Computed values

crystal, method, energy relative to the starting structure [eV]
"Si: the Si(001) surface with 3 Ge and 1 Si added, structure 437f9e", PBEsol, -1.28